DFT results

zirconium titanate in C2/m, no. 12 / DFT-r2SCAN / cell length a: 12.74 Å / lattice constant b: 3.871 Å / unit-cell edge length c: 6.794 Å
Hf4Ti2C3N3 in C2/m, B substituting for C (next to 2 Hf and 4 Ti), 16.7% B / DFT-PBEsol / cell length a: 10.51 Å / lattice constant b: 3.170 Å / unit-cell edge length c: 8.968 Å / average distance from the dopant site to its 6 nearest neighbors: 2.231 Å / relative variation of the volume per atom: 0.852 %
Hf2ZrTiO8 in P2/m / DFT-PBEsol / cell length a: 4.770 Å / lattice constant b: 3.166 Å / unit-cell edge length c: 9.553 Å / mass density: 7.185 g/cm^3 / mean nearest-neighbour distance: 2.031 Å / lattice angle β of the conventional cell: 90.22 deg
Rb₂Cs₂PCl in R-3m, no. 166, Se_Cl, 1 in 4 / DFT-PBE / cell length a: 5.887 Å / unit-cell edge length c: 28.96 Å / average distance from the dopant site to its 8 nearest neighbors: 3.652 Å / relative variation of the volume per atom: -0.046 %
InGa₃AlAs₅ in Imm2, no. 44 / DFT-PBE / cell length a: 4.120 Å / lattice constant b: 4.123 Å / unit-cell edge length c: 29.20 Å
Sn₂GeSi₅ in R3m, no. 160, As_Si (site 5 of 5), 1 in 20 / DFT-PBE / cell length a: 4.122 Å / unit-cell edge length c: 40.20 Å / average distance from the dopant site to its 4 nearest neighbors: 2.608 Å / relative variation of the volume per atom: 1.036 %
Zr2Mo2C3Si in P63mc / DFT-r2SCAN / cell length a: 3.205 Å / unit-cell edge length c: 23.15 Å
CdBe₃S₃Se in P3m1, no. 156, As_S (site 1 of 3), 1 in 12 / DFT-r2SCAN / cell length a: 3.627 Å / unit-cell edge length c: 12.40 Å / average nearest-neighbor distance at the doped site: 2.198 Å / relative variation of the volume per atom: 0.379 %
Hg₂ZnTe₃ in P1, no. 1 / DFT-r2SCAN / cell length a: 4.526 Å / lattice constant b: 7.873 Å / unit-cell edge length c: 11.99 Å
Ga₃AsSb₂ in P3m1, no. 156 / DFT-PBEsol / cell length a: 4.223 Å / unit-cell edge length c: 10.34 Å / mass density: 5.489 g/cm^3 / mean nearest-neighbour distance: 2.547 Å / minimum nearest-neighbour distance: 2.454 Å
In₄GaAs₅ in Imm2, no. 44 / DFT-r2SCAN / cell length a: 4.256 Å / lattice constant b: 21.30 Å / unit-cell edge length c: 6.019 Å
Sn₂Si₄C₃Ge₃ in P3m1, no. 156 / DFT-PBEsol / cell length a: 3.644 Å / unit-cell edge length c: 18.15 Å